First-principles data

| formula | theory | remark | CBO (KTaO₃ relative to CaHfO₃) [eV] |
|---|---|---|---|
| CaHfO₃/KTaO₃ interface, strained to KTaO₃ (001) | a dielectric-dependent hybrid + SOC | this method failed a lab check: barrier for electrons | -2.66 |